Simulation summary

Rh3Zn2Ge2 (R-3m, No. 166) was studied in r2SCAN, where its energy of formation equals -0.4 eV/atom.

La5Si2Sb (I4/mcm, No. 140) was studied in r2SCAN, where its energy of formation equals -0.8 eV/atom.

SrNi2BiSb (P21/m, No. 11) was studied in r2SCAN, where its energy of formation equals -0.5 eV/atom.

Within r2SCAN, TmMn6Ge6 (P6/mmm, No. 191) is found to have an energy of formation of -0.3 eV/atom.

MgScGaCl6 (P-31c) was studied in r2SCAN+rVV10, where its energy of formation equals -2.0 eV/atom.

Within r2SCAN+rVV10, La4SbP2O (Cmcm, No. 63) is found to have an energy of formation of -2.1 eV/atom.

Within r2SCAN, TiTa6Rh (Amm2, No. 38) is found to have an energy of formation of -0.2 eV/atom.

Within r2SCAN+rVV10, Pb3EuCl8 (R-3m) is found to have an energy of formation of -1.7 eV/atom.

Pd2CuZn3Ga3 (P-62m, No. 189) was studied in r2SCAN, where its energy of formation equals -0.3 eV/atom.

Within r2SCAN+U, BaPrMn2O6 (P4/mmm, No. 123) is found to have an energy of formation of -2.7 eV/atom.

BaAlSbS4 (P21/m, No. 11) was studied in r2SCAN+rVV10, where its energy of formation equals -1.3 eV/atom.

Within r2SCAN, TiCo8 (I4/mmm, No. 139) is found to have an energy of formation of 0.0 eV/atom.

Within r2SCAN, VPN3 (Amm2) is found to have an energy of formation of -0.7 eV/atom.

Cs2Mo3O(PO4)(P2O7)2 (P21/m, No. 11) was studied in r2SCAN+U, where its energy of formation equals -2.4 eV/atom.

AgCrNpO6 (P-31c, No. 163) was studied in r2SCAN, where its energy of formation equals -2.0 eV/atom.

Within r2SCAN, Ta2NbRu (P4/mmm, No. 123) is found to have an energy of formation of -0.3 eV/atom.